First-principles data

Sc5InAlN7 (R3m) | EV93 | calculated bandgap energy 0.74 eV
ScKTe2 (#113) | HSE06 | calculated bandgap energy 1.48 eV
BeZnTe2 (#115), +1.5% strain along the [001] axis, no transverse cell relaxation | DSH | calculated bandgap energy 2.78 eV
InAl3N4 (Pmm2) | HISS | calculated bandgap energy 4.01 eV